{"formula": "amorphous In-Ga-Zn-O (In:Ga:Zn = 4:2:3)", "case": "Zn atom (bonded to 4 O at 1.89 to 2.02 Å), no defects, quench #4", "xc": "HSE06 on r²SCAN geometries", "remark": "such values missed their lab check; a learned potential made the glass", "zinc-67 quadrupolar coupling C_Q [MHz]": -20.2}
{"formula": "amorphous InGaZnO4 with a low mass density of 5.53 g cm⁻³", "case": "Zn atom (neighbours O at 1.95 and 2.02 Å; H at 1.75 Å; nearest metal In at 2.54 Å; 1.55 Å from the defect) at an O vacancy holding one H (charge -1; as H on metal; the missing O was bonded to 2 In, 1 Ga and 1 Zn; nearest metals Zn at 1.6 Å, In at 2.0 Å, In at 2.7 Å, Ga at 3.3 Å and Zn at 3.4 Å)", "xc": "LAK on r²SCAN geometries", "remark": "such values missed their lab check; a learned potential made the glass; metals trap two of the electrons, and in HSE06 such forms are almost never as stable as charge +1; includes a lasting rearrangement of the glass", "zinc-67 quadrupolar coupling C_Q [MHz]": 37.9, "EFG asymmetry parameter η": 0.25}
{"formula": "amorphous In-Ga-Zn-O (In:Ga:Zn = 2:1:1)", "case": "Zn atom (bonded to 4 O at 1.89 to 2.25 Å), no defects, quench #7", "xc": "DFT (r2SCAN)", "remark": "such values missed their lab check; a learned potential made the glass", "zinc-67 quadrupolar coupling C_Q [MHz]": -34.2, "EFG asymmetry parameter η": 0.55}
{"formula": "amorphous Ga-Zn oxide (Ga:Zn = 5:1)", "case": "Zn atom (bonded to 5 O at 2.03 to 2.16 Å), defect-free, quenched sample 1", "xc": "HSE06 on r²SCAN geometries", "remark": "such values missed their lab check; a learned potential made the glass", "zinc-67 quadrupolar coupling C_Q [MHz]": 9.6}
{"formula": "amorphous gallium-zinc oxide (1:1 Ga:Zn)", "case": "Zn atom (bonded to 4 O at 1.89 to 2.05 Å) (the lower in coupling of 2 such), no defects, quench #1", "xc": "LAK on r²SCAN geometries", "remark": "such values missed their lab check; a learned potential made the glass; the sign means little, as η is near 1", "zinc-67 quadrupolar coupling C_Q [MHz]": -20.8}
{"formula": "amorphous Ga-Zn oxide (Ga:Zn = 1:2)", "case": "Zn atom (bonded to 4 O; 3.86 Å from the defect) at an O vacancy holding one H (charge -1; as H on metal; the missing O was bonded to 2 Ga and 1 Zn; nearest metals Ga at 1.6 Å, Ga at 1.7 Å, Zn at 2.1 Å, Zn at 2.6 Å and Zn at 3.5 Å)", "xc": "DFT (r2SCAN)", "remark": "such values missed their lab check; a learned potential made the glass; metals trap two of the electrons, and in HSE06 such forms are almost never as stable as charge +1", "zinc-67 quadrupolar coupling C_Q [MHz]": 13.7, "EFG asymmetry parameter η": 0.67}
{"formula": "amorphous indium-zinc oxide (1:3 In:Zn)", "case": "Zn atom (bonded to 4 O at 1.95 to 2.02 Å) (the lower in coupling of 2 such), no defects, quench #2", "xc": "HSE06 on r²SCAN geometries", "remark": "such values missed their lab check; a learned potential made the glass", "zinc-67 quadrupolar coupling C_Q [MHz]": -15.3}
{"formula": "amorphous In-Ga-Zn-O (In:Ga:Zn = 1:1:4)", "case": "Zn atom (bonded to 4 O at 1.90 to 2.06 Å) (the lower in coupling of 2 such), no defects, quench #2", "xc": "r²SCAN with semicore states", "remark": "such values missed their lab check; a learned potential made the glass", "zinc-67 quadrupolar coupling C_Q [MHz]": -25.4}